Calculated properties

Within DFT (LDA), the (001) surface of YNi2Zn in Pmma (6.5 Å film) (remark: doubtful: it includes the strain energy of another functional's geometry) is found to have a surface formation energy of 1.16 J/m^2. Mg3MnO4 in Pmmm was studied in mBJ, where its largest single-site spin moment (m_max) equals 4.462 μ_B. an In2AlNAs2(100) slab in I-4m2 (7.9-Å-thick slab) was studied in optPBE-vdW, where its work function φ equals 4.90 eV. Within DFT-HSE06, K7LiO4 in P-43m is found to have a ρ_calc of 2.348 g/cm³, an average distance from each atom to its closest neighbor of 2.666 Å, a lattice parameter a of 6.247 Å, a Li–neighbour distance averaged over the 4 closest atoms of 2.585 Å and a K–neighbour distance averaged over the 4 closest atoms of 2.724 Å. Within rVV10, ZrFe4SiGe in Cmmm (remark: doubtful: it includes the strain energy of another functional's geometry) is found to have an enthalpy of mixing ΔH_mix from the P42/mnm end members ZrFe4Si2 and ZrFe4Ge2 of 2.845 meV/atom. Within SevenNet-0 (machine-learned potential), MnFeCo6Ni6 in P-6 is found to have a bulk modulus B0 of 156 GPa. Within DFT-r2SCAN, Ba4Mn3NiAs4N2 in P1 (remark: doubtful) is found to have a net magnetic moment μ of 0.79 μ_B/atom. A neutral O vacancy (next to 1 Hf, 1 Si and 1 Ti) in HfTiSi2O8 in Immm (48-atom cell) was studied in DFT-PBEsol (remark: doubtful), where its total spin magnetic moment of the cell equals 0.222 μ_B and its largest single-site spin moment (m_max) equals 0.241 μ_B. Within r2SCAN+rVV10, a neutral native N interstitial in PbC2N2S2 in C2/c (28-atom supercell) (remark: doubtful) is found to have a calculated largest Eg near the Fermi energy of 1.745 eV. Within DFT-r2SCAN, the (100) surface of SrMg2PtSi in I4mm (6.6 Å film) is found to have a work function φ of 3.48 eV. Within SevenNet-l3i5 (machine-learned potential), Ni3Cu2Al in C2/m (remark: doubtful) is found to have a cell volume per atom of 11.3 Å³/atom. A slab model of the (010) surface of MoCr (~11 Å thick ({110} of the parent cubic lattice)) was studied in LDA (VWN), where its calculated band gap Eg equals 0.00 eV. A neutral vacant Au site (site 5 of 5) in PtAu15 in P-6m2 (32-atom host supercell, Pt-rich regime) was studied in BEEF-vdW (remark: doubtful: it includes the strain energy of another functional's geometry), where its ΔEf equals 0.19 eV. a PtAg(10-11) slab in R-3m (9.6-Å-thick slab) was studied in TM, where its density of states within about 0.2 eV of the Fermi energy equals 0.746 states/eV per atom. RbMnVCl6 in P312 was studied in r2SCAN+rVV10, where its net magnetic moment μ equals 0.78 μ_B/atom. Within DFT-r2SCAN, K2SBr5Cl in I4mm is found to have an average electron effective mass of 0.37 m₀.